First-principles data

| Formula | Case | Theory | Remark | ⁷¹Ga NMR quadrupolar coupling parameter C_Q [MHz] | Quadrupolar asymmetry parameter η<sub>Q</sub> |
|---|---|---|---|---|---|
| a-InGaZnO<sub>4</sub> obtained at a quenching rate of 270 K ps⁻¹ | Ga atom (neighbours O at 1.77, 1.80, 1.87 and 1.88 Å; nearest metal In at 2.94 Å; 2.42 Å from the defect) at interstitial H (charge +1; as a hydroxyl; nearest metals Ga at 2.4 Å, Ga at 2.6 Å, In at 2.7 Å, In at 2.8 Å and Ga at 2.9 Å) | LAK on r2SCAN geometries | such values missed their lab check; a learned potential made the glass; the sign means little, as η is near 1 | -19.8 | 0.87 |